With r2SCAN+rVV10, we obtain for CsEr3Se5 (cesium erbium selenide) (No. 62) a hole effective mass along the a axis of 0.75 m_e, a hole eff. mass (b direction) of 0.85 m_e and an effective hole mass along the crystallographic c axis of 2.2 m_e. With r2SCAN+U, we obtain for O8P2UYb (No. 5) a free-carrier plasma frequency of 0.09 eV, a vF,rms of 0.05 ×10⁵ m/s, a ρ·λ of 366 ×10⁻¹⁶ Ω m², a lowest free-carrier plasma energy of 0.06 eV, a highest plasma frequency ωp in any direction of 0.11 eV and a ρλ product along the best axis of 216 ×10⁻¹⁶ Ω m².